| Crystal | Space group | Case | Theory | Remark | Result | experimental value |
|---|---|---|---|---|---|---|
| CaZn2PCl3 | Pm | - | PET-OMAD-S+D3(BJ) (machine-learned potential) | - | lowest optical phonon at the zone centre (negative if imaginary) 54.77 cm⁻¹ | - |
| ZrSn2Se6 | R-3 | - | r2SCAN+D3(BJ) | - | bulk modulus 30 GPa | - |
| Y2AsN | P4/mmm | - | RPA@r2SCAN | doubtful: it includes the strain energy of another functional's geometry | formation energy -1.34 eV/atom | - |
| LaZrNi2Ge2 | P-3m1 | - | LDA | - | formation energy -0.82 eV/atom | - |
| Si3C | P-3m1 | - | GGA-PBEsol | - | formation energy 0.28 eV/atom | - |
| Sc2In2YN5 | R3m | - | r²SCAN | - | formation energy -1.20 eV/atom | - |
| HgTl2PbCl4 | C2/m | -2% biaxial strain in the (100) plane | r²SCAN | - | longest distance from Cl to its first shell of neighbours 3.194 Å; strain normal to the (100) plane 3.348 % | - |
| cubic antiperovskite Mg3NSb | - | -0.8% biaxial strain in the (001) plane | LAK | - | volume 16.3 Å³/atom | - |
| RbGe2N2I3 | Pmmn | - | GGA-PBEsol | - | volume 26.6 Å³/atom | - |
| Ba4ZnCuO6 | C2/m | - | GGA-PBEsol | - | volume 16.9 Å³/atom | - |
| Cu3Sn | P6_3/mmc | - | r²SCAN | doubtful | density of states within about 0.2 eV of the Fermi level 0.281 states/eV per atom | - |
| Ca3VO4 | Cmmm | - | GGA-PBEsol | not the ground state | volume 12.3 Å³/atom | - |
| alpha-anhydrous beryllium sulfate | - | at 1.5 GPa | GGA-PBEsol | without LO-TO splitting | highest zone-center phonon 1117 cm-1 | - |
| ordered Ta0.5Nb1.5V3Al | R3m | - | GGA-PBEsol | - | bulk modulus 186 GPa | - |
| HfAu | P4/nmm | - | r²SCAN | - | lowest optical phonon at the zone centre (negative if imaginary) 94.29 cm⁻¹ | - |
| Ba2CrNbSO5 | I4mm | - | r²SCAN | not the ground state | largest spin moment on one atom 2.603 μB | - |
| Co5Al4Ge | P4/mmm | - | MACE-MPA-0 (machine-learned potential) | - | bulk modulus 192 GPa | - |
| Ca2Zn2Al | Immm | - | PET-MAD-S 1.6 (machine-learned potential) | - | shear modulus (Hill average) 26.64 GPa; Young's modulus (Hill average) 65.92 GPa; Poisson's ratio (Hill average) 0.237; longitudinal speed of sound in a polycrystal 4.726 km/s; transverse speed of sound in a polycrystal 2.774 km/s; elastic Debye temperature 322.8 K | - |
| InAl3PSb3 | R3m | - | GGA-PBEsol | - | volume 28.2 Å³/atom | - |
| CuNbAl2 | P4/mmm | - | LAK | - | formation energy -0.40 eV/atom | - |
| Y4AsP2Se | P2/m | +1.5% biaxial strain in the (001) plane | r2SCAN+SOC | - | density of states within about 0.2 eV of the Fermi level 0.213 states/eV per atom; energy relative to the unstrained cell 5.358 meV/atom; mean in-plane stress, positive in tension 2.376 GPa | - |
| MgPd2Cd3 | P6/mmm | on the lattice of MgPd2Zn3 | HSE | - | lowest optical phonon at the zone centre (negative if imaginary) -102.2 cm⁻¹ | - |
| potassium fluoride | Fm-3m | +0.8% biaxial strain in the (111) plane | DD-RSH-CAM | - | calculated smallest direct gap 12.44 eV | unstrained KF (Fm-3m): band gap = 10.8 eV |
| KMgAsCl6 | P312 | - | PET-MAD-S 1.6 (machine-learned potential) | - | bulk modulus 19 GPa | - |